Calculated properties

MnY₂O₂Se₂ (C2/m, #12) by DFT (r2SCAN) => 4p orbital population per Se atom (occupied states) 4.9, occupied Se 4p band center relative to the valence band maximum -2.81 eV